Calculated properties

a-InGaZnO4 at a low density of 5.53 g/cm³, O atom (bonded to 3 In and 1 Zn at 2.07 to 2.32 Å), defect-free, quenched sample 1; r2SCAN (remark: such values missed their lab check; a learned potential made the glass); ¹⁷O quadrupolar coupling constant C_Q: 2.93 MHz; quadrupolar asymmetry parameter ηQ: 0.26